Compound & Symmetry & Case & Theory & a-axis length [Å] & Unit-cell parameter c [Å] & Density ρ [g/cm^3] & Mean nearest-neighbour (NN) spacing [Å] & Minimum first-shell coordination distance d_min of Te [Å] & Maximum first-shell Te–neighbour separation r_max [Å] \\
\hline
magnesium cadmium mercury telluride (Mg2CdHgTe4) & P3m1, #156 & (0001) biaxial strain, ε = +1% & HSE06 hybrid DFT & 4.656 & 14.91 & 5.170 & 2.826 & 2.807 & 2.854 \\